Computed values

At the r2SCAN+rVV10 shifted to the HSE06 gap level, Li2SrCeCl8 [P2/m] shows a refractive index at 589 nm in a direction 42° from the a axis of 1.82, a real part of the refractive index for E ∥ b at 589 nm of 1.86 and a 589 nm refractive index for polarization 38° off the c-axis of 1.93.
At the r2SCAN shifted to the HSE06 gap level, Ce2O(CN2)2 [C2/c] shows a refractive index at 589 nm in a direction 30° from the a axis of 1.87, a real part of the refractive index for E ∥ b at 589 nm of 2.01 and a 589 nm refractive index for polarization 45° off the c-axis of 2.17.
At the r2SCAN+rVV10 shifted to the HSE06 gap level, KIBr4 [I4/mcm] shows an ordinary index no at 589 nm (E ⊥ c) of 2.49 and a refractive index n in the crystallographic c direction at λ = 589 nm of 3.18.
According to r2SCAN shifted to the HSE06 gap, Li3NdTb2Se6 [C2/m] has a refractive index at 589 nm normal to the ab plane of 2.57, a n (E ∥ a, λ = 589 nm) of 2.72 and a real part of the refractive index for E ∥ b at 589 nm of 2.72.
At the r2SCAN+U shifted to the HSE06 gap level, YFeO3 [P63/mmc] shows an ordinary index no at 589 nm (E ⊥ c) of 2.15 and a refractive index n in the crystallographic c direction at λ = 589 nm of 2.12.
At the r2SCAN shifted to the HSE06 gap + spin-orbit coupling level, RbUO3F [P21/m] shows a 589 nm refractive index for polarization 58° off the c-axis of 1.90, a real part of the refractive index for E ∥ b at 589 nm of 1.92 and a refractive index at 589 nm in a direction 21° from the a axis of 1.95.
At the r2SCAN shifted to the HSE06 gap level, Ba4Hf3O10 [I4/mmm] shows an ordinary index no at 589 nm (E ⊥ c) of 2.02 and a refractive index n in the crystallographic c direction at λ = 589 nm of 2.04.
At the r2SCAN shifted to the HSE06 gap level, Ru4O3F9 [P1] shows a refractive index at 589 nm in a direction 56° from the b axis of 3.32, a refractive index at 589 nm in a direction 37° from the b axis of 2.97 and a 589 nm refractive index for polarization 21° off the c-axis of 3.70.